Simulation summary

- Ta₄SiC₂As in P6̄m2: r2SCAN DOS at E_F with SOC 0.23 per eV per atom
- FePt₂ in P6₃/mmc: r2SCAN DOS at E_F with SOC 0.67 per eV per atom, cohesive energy with SOC 5.19 eV/atom
- CaMgAuZn in F4̄3m: r2SCAN DOS at E_F with SOC 0.48 per eV per atom
- Co₈IrS₈ in Fm3̄m: r2SCAN DOS at E_F with SOC 0.28 per eV per atom, cohesive energy with SOC 4.38 eV/atom
- SrPt₂Bi₂ in P2₁/m: r2SCAN+rVV10 DOS at E_F with SOC 0.42 per eV per atom
- CrFe₁₄Ir in Cmmm: r2SCAN DOS at E_F with SOC 0.48 per eV per atom, cohesive energy with SOC 4.68 eV/atom
- Pt₆Cu₅B in Immm: r2SCAN DOS at E_F with SOC 0.48 per eV per atom, cohesive energy with SOC 4.82 eV/atom
- NiIrSi2 in Pmm2: r2SCAN DOS at E_F with SOC 0.29 per eV per atom, cohesive energy with SOC 5.55 eV/atom
- HfTiAg in P4/nmm: r2SCAN DOS at E_F with SOC 0.53 per eV per atom
- Sc₂Mg₂Cu₂AuZn in P4̄m2: r2SCAN DOS at E_F with SOC 0.54 per eV per atom
- Sc₄Ir₂Zn in R3̄m: r2SCAN DOS at E_F with SOC 0.64 per eV per atom, cohesive energy with SOC 5.13 eV/atom
- Sc₃SnSe₂ in Immm: r2SCAN DOS at E_F with SOC 0.38 per eV per atom